Calculated properties

With MACE-MPA-0 (machine-learned potential), we obtain for a neutral Si-site vacancy in ordered TaSi0.5Ge0.5 in Pmm2 (32-atom cell, from the pure elements) (remark: doubtful: it relaxed to a cell whose proportions differ from the given one's by over 8%) a formation enthalpy of 1.2 eV.

Calculations on a neutral S interstitial in TaW3S7Te in P3m1 (36-atom cell, from the pure elements) with SevenNet-l3i5 (machine-learned potential) (remark: doubtful: it includes the strain energy of another functional's geometry) yield a formation enthalpy of 1.2 eV.

With PET-OMat-S (machine-learned potential), we obtain for a neutral Ti-site vacancy in ordered Hf0.75Ti0.25C in Pmmm (32-atom cell, from the pure elements) a formation enthalpy of 8.2 eV.

With DFT-HSE06, we obtain for a neutral Mo-site vacancy (next to 8 Mo) in ordered W0.375Mo0.625 in Im-3m (32-atom cell, W-rich) (remark: doubtful: it includes the strain energy of another functional's geometry) a formation enthalpy of 4.0 eV.

Calculations on a neutral Te-on-Ge antisite in ordered CaSn0.5Ge0.5Te2 in P2/m (32-atom cell, from the pure elements) with PET-OMat-S (machine-learned potential) yield a formation enthalpy of 1.4 eV.

Calculations on a neutral Pd-site vacancy in Ba6RhPd in C2/m (32-atom cell, from the pure elements) with DFT-PBEsol yield a formation enthalpy of 1.0 eV.

Calculations on a neutral Rh-site vacancy in Ba8Rh3Ag in R-3m (24-atom cell, from the pure elements) with optB88-vdW (remark: doubtful: it includes the strain energy of another functional's geometry) yield a formation enthalpy of -0.4 eV.

With DFT-HSE06, we obtain for a neutral Ga vacancy in BiGaO3 in Pnma (40-atom cell, from the pure elements) (remark: doubtful: it includes the strain energy of another functional's geometry) a formation enthalpy of 6.5 eV.

Calculations on a neutral Sr interstitial in BaSrSiO4 in P21/m (56-atom cell, from the pure elements) with DFT-HSE06 yield a formation enthalpy of 5.3 eV.

With DFT-PBEsol, we obtain for a neutral Mg-on-Au antisite in Mg4Au2Sn in R-3m (28-atom cell, from the pure elements) a formation enthalpy of 1.6 eV.

With SOGGA, we obtain for a neutral In-site vacancy (site 2 of 2) in ordered In0.25Ga0.75Sb in R3m (48-atom cell, from the pure elements) (remark: doubtful: it includes the strain energy of another functional's geometry) a formation enthalpy of 1.4 eV.

Calculations on a neutral Mg-site vacancy (10-fold site) in Mg10LaPd2 in P-1 (26-atom cell, from the pure elements) with PET-OMAD-S (machine-learned potential) yield a formation enthalpy of 0.7 eV.

Calculations on a neutral Zn vacancy (site 1 of 2) in Mg3CdZn2S6 in R3m (48-atom cell, from the pure elements) with r2SCAN+rVV10 (remark: doubtful: it includes the strain energy of another functional's geometry) yield a formation enthalpy of 4.7 eV.

Calculations on a neutral Ge-site vacancy (site 2 of 15) in Ge15C in P1 (32-atom cell, Ge-rich) with DFT-r2SCAN yield a formation enthalpy of 2.9 eV.

With DFT-r2SCAN, we obtain for a neutral F-site vacancy (site 6 of 6) in a sheet of MnTa2F12 (30-atom cell, from the pure elements) a formation enthalpy of 5.7 eV.

Calculations on a neutral Si-on-Sn antisite in ordered Ti2Sn0.5Si0.5N in P-6m2 (32-atom cell, from the pure elements) with DFT-r2SCAN yield a formation enthalpy of -0.4 eV.

Calculations on a neutral Al vacancy (next to 1 Ag, 8 Al, 1 Cu and 2 W) in W2AgCuAl8 in P312 (36-atom cell, from the pure elements) with DFT-r2SCAN yield a formation enthalpy of 1.9 eV.

With SevenNet-l3i5 (machine-learned potential), we obtain for a neutral Mn-site vacancy in MnAu5Cu2 in Pbam (32-atom cell, from the pure elements) a formation enthalpy of 0.5 eV.

Calculations on a neutral Li-on-Mn antisite in LiMnSb in P4/nmm (24-atom cell, from the pure elements) with r2SCAN+rVV10 yield a formation enthalpy of -0.1 eV.

Calculations on a neutral Sn-on-As antisite in AuSnAs in P1 (36-atom cell, from the pure elements) with DFT-PBEsol yield a formation enthalpy of 0.3 eV.

With DFT-PBEsol, we obtain for a neutral In-site vacancy (site 1 of 2) in CdIn2GeO6 in R3 (40-atom cell, from the pure elements) a formation enthalpy of 8.2 eV.

Calculations on a neutral Y-site vacancy in YFe2GeP in I4mm (25-atom cell, from the pure elements) with DFT-HSE06 (remark: doubtful: it includes the strain energy of another functional's geometry) yield a formation enthalpy of 5.3 eV.

Calculations on a neutral O interstitial in Ta2Pd9Te in P4/mmm (24-atom cell, from the pure elements) with MS-B86bl (remark: doubtful: it includes the strain energy of another functional's geometry) yield a formation enthalpy of -0.3 eV.

Calculations on a neutral K-on-Na antisite in KNaS in P4/nmm (24-atom cell, from the pure elements) with SevenNet-l3i5 (machine-learned potential) yield a formation enthalpy of 0.5 eV.